| compound | space group | case | method | result |
|---|---|---|---|---|
| hexagonal PSnTi2 | #194 | - | PBEsol+DMFT | largest lasting moment of a d shell in the paramagnet 0.146 μB; largest instantaneous moment of a d shell 1.643 μB; mass enhancement of the quasiparticles 1.176 |
| cubic Ba2FeO6Ru | #225 | - | PBEsol+DMFT | largest lasting moment of a d shell in the paramagnet 4.643 μB; largest instantaneous moment of a d shell 4.678 μB |
| AlB2-type NbB2 | P6/mmm | - | PBEsol+DMFT | largest lasting moment of a d shell in the paramagnet 0.065 μB; largest instantaneous moment of a d shell 1.678 μB; mass enhancement of the quasiparticles 1.063 |
| tetragonal FeMnP2Ta8 | #89 | superlattice with a 1 + 1 repeat | PBEsol+DMFT | largest lasting moment of a d shell in the paramagnet 0.573 μB; largest instantaneous moment of a d shell 2.000 μB; mass enhancement of the quasiparticles 1.194 |